Calculated properties

| Formula | System | Functional | Remark | Result |
|---|---|---|---|---|
| an As vacancy with added O near the interface of Al2O3 on cation-terminated In0.5Ga0.5As(001) | 2.0 Å into the In0.5Ga0.5As from interface 1, the upper cation-terminated (001) face of In0.5Ga0.5As against Al2O3 | hybrid DFT (HSE06) | one site in one model; one charge is only metastable; includes a wider rearrangement of the stack; this method missed its lab check | E(+1/0) − EV, with EV of In0.5Ga0.5As 1.04 eV; E(+1/-1) − EV, with EV of In0.5Ga0.5As 0.86 eV; E(0/-1) − EV, with EV of In0.5Ga0.5As 0.68 eV |
| a P vacancy near the interface of pseudomorphic In0.5Ga0.5As on InP(001) | 2.3 Å into the InP from interface 1, at a site bonded to 4 In | HISS | one site in one model; a metastable level in HSE06; the same calculation in HSE06 missed its lab check | E(+3/+2) − EV, with EV of In0.5Ga0.5As 0.14 eV; E(0/-1) − EV, with EV of In0.5Ga0.5As 0.76 eV |